DFT results

| Crystal | Symmetry | Case | Theory | Average volume per atom [Å³ per atom] |
|---|---|---|---|---|
| SnS2 | Fd-3m | +1% uniaxial strain along [110] | r²SCAN | 23.8 |
| Cs2CdSnCl6 | P4/mmm | - | PBE | 33.2 |